Calculated properties

At the r2SCAN-D4//ωB97X-D3(BJ) level, gaseous CuOI (remark: the singlet is spin-contaminated, so the true gap may be twice this) shows an energy of the singlet relative to the triplet of 35.7 kJ/mol.